Computed values

(010)-oriented Ca2GeS4 surface (No. 70), 12.1 Å thin film | DFT (LDA) | ionisation energy: 6.2 eV
TiNbMo2 (P4/mmm), Ag substituting for Mo, 1 in 16 | HSEsol | electronic density of states near the Fermi level (within about 0.4 eV): 0.841 states/eV per atom
(10-10)-oriented Zr2Ni4GaSb surface (No. 164), 3.6 Å thin film | DFT-r2SCAN | electronic density of states near the Fermi level (within about 0.2 eV): 0.775 states/eV per atom
YRh4NiGa2 (No. 123), neutral yttrium antisite on the gallium site (YGa) (8-fold site), 32-site supercell | r2SCAN+rVV10 | electronic density of states near the Fermi level (within about 0.4 eV): 0.521 states/eV per atom | spin polarization near EF: -42.00 % | total magnetic moment per cell: 6.403 Bohr magnetons | maximum site-projected spin moment: 0.985 Bohr magnetons
La3MoO6 (R-3), neutral Mo vacancy (site 1 of 2), 40-atom cell, from the pure elements | r2SCAN+D3(BJ) (remark: not the ground state; doubtful: it includes the strain energy of another functional's geometry) | formation energy: 0.8 eV
Co2HfSi2 (No. 139), substitutional germanium on the cobalt site (GeCo), 1 out of 10 | DFT-HSE06 | electronic density of states near the Fermi level (within about 0.4 eV): 0.326 states/eV per atom
Ag2In2SiS6 (No. 9), substitutional aluminum on the silicon site (AlSi), 1 out of 4 | DFT (LDA) | theoretical widest band gap in the vicinity of the Fermi level: 0.684 eV | theoretical energy gap between occupied and unoccupied states: 0.000 eV; vs lab value: undoped Ag2In2SiS6 (monoclinic, Cc): band gap 2.41 eV
SrRuSi3 (I4mm) | DFT-PBEsol | electronic density of states near the Fermi level (within about 0.4 eV): 0.494 states/eV per atom
delafossite CuInO2 (R-3m), S substituting for O, 3.12% S | DD-r2SCANH (remark: doubtful: differences from other cells or methods may come from unequal k-meshes, smearings or other settings) | theoretical widest band gap in the vicinity of the Fermi level: 2.398 eV | theoretical energy gap between occupied and unoccupied states: 2.398 eV
(001)-oriented ordered Ge0.5Si0.5O2 surface (No. 14), 7.0 Å thin film | DFT-r2SCAN | theoretical electronic band gap: 3.6 eV
B1 lead monoselenide, substitutional gadolinium on the lead site (GdPb), 1 out of 16 | DFT-r2SCAN (remark: doubtful) | total magnetic moment per cell: 6.905 Bohr magnetons | maximum site-projected spin moment: 7.025 Bohr magnetons
CsY2TlSe4 (P-6m2), (11-20) surface, 4.1 Å film | DFT-HSE06 | theoretical minimum direct band gap: 3.316 eV